Simulation summary

ScZr₃Co₈ (space group R3m), lutetium atom occupying a scandium lattice site (LuSc), on 1 of 4 sublattice sites | r2SCAN+SOC | mean density of states in a window of roughly ±0.4 eV centred on E_F 1.209 states/eV per atom